At the r²SCAN level, Ba2SrGe2 [Pm] (spin-unpolarized) shows an average volume per atom of 35.2 Å³ per atom. At the r2SCAN+rVV10 level, BiAuO(SO4) [P-421m] shows an average volume per atom of 14.7 Å³ per atom. According to r²SCAN, Ta3Te [P21/m] has an E_f of -0.14 eV/atom. According to r2SCAN+U, perovskite yttrium chromite has a calculated band gap of 2.99 eV. According to r2SCAN+U, Zn3VO5 [P21] has a theoretical density of 4.62 g/cm³ and an energy relative to the most stable decomposition products of 65 meV per atom. According to r2SCAN+rVV10, TiRu2O7 [P21212] has a theoretical density of 5.78 g/cm³, an energy relative to the most stable decomposition products of 0 meV per atom, an energy of cohesion of 5.59 eV/atom and a N(EF) of 0.07 per eV per atom. According to HSE, AgSnF6 [P-1] has a calculated band gap of 2.88 eV. According to r²SCAN, ZnZrO3 [Pca21] has a calculated band gap of 3.85 eV. At the r2SCAN+rVV10 level, the (100) surface of Ca2SnS4 [C2/m] shows a surface energy per unit area of 0.15 J m-2. At the r²SCAN level, AuScO [P-1] shows a theoretical density of 9.11 g/cm³, an energy relative to the most stable decomposition products of 130 meV per atom, an energy of cohesion of 5.75 eV/atom and a N(EF) of 0.25 per eV per atom. According to r²SCAN, Mo4Fe3Si5 [Amm2] (no spin) has an E_f of -0.28 eV/atom. According to r²SCAN, Gd2NF3 [Ibam] has a spin-spiral stabilization energy relative to the most stable collinear configuration of 0.0 meV per magnetic atom, a deviation from collinearity of the nearest mutually rotated spins in the spin spiral of 0.00 ° and a spin rotation per unit length along the spiral propagation direction of 0 ° per nm.